Computed values

Formula; Case; Theory; Remark; Alloy formation energy referenced to the corresponding NbWS2Se2 and NbWS2Te2 sheets [meV per atom]
NbS2SeTeW; freestanding sheet; PBE; doubtful: it includes the strain energy of another functional's geometry; -2.590